Simulation summary

We ran HISS on a vacancy of O in monoclinic HfO2 (P21/c) (on the O site with 3 Hf neighbours at a mean 2.08 Å, net spin 1 μB at charge +1 and 0 μB at charge 0, in a metastable form at charge 0) (remark: such values missed their lab check) and found that its E_rel (q = +1, from the q = 0 geometry) is 1.14 eV, its SHR in charge state +1, from the geometry of charge state 0 is 37, its 1D effective phonon energy ħΩ, charge +1, +1/0 CCD is 25 meV, its E_rel (q = 0, from the q = +1 geometry) is 1.07 eV, its SHR in charge state 0, from the geometry of charge state +1 is 36 and its 1D effective phonon energy ħΩ, charge 0, +1/0 CCD is 24 meV.